Task: estimate the v2-sregTM result for the (100) surface of D022 VPd3 in I4/mmm (7.6 Å film) (remark: not the ground state).
Answer: magnetic moment per atom 0.3 μB/atom

Task: estimate the PBEsol result for Ru4FeIr4(101) in I4/mmm (film thickness 10.2 Å).
Answer: magnetic moment per atom 0.3 μB/atom